Simulation summary

With rev-vdW-DF2, we obtain for the reaction Hf(cyclo[C(CH2)CHCHCHCH])(MeCp)* → Hf(MeCp)* + cyclo[C(CH2)CHCHCHCH]* on Hf/N-terminated HfN(100) (remark: the barrier may be far too high, as the path may not begin at the reactant's lowest pose; DFT didn't follow the whole path) a Hf-C distance in the transition state (breaking bond) of 3.41 Å, a magnitude of the transition state's imaginary frequency (rigid slab) of 72 cm-1, a net Bader charge on the adsorbate in the transition state of -1.01 e and a zero-point correction to the forward barrier of -0.01 eV.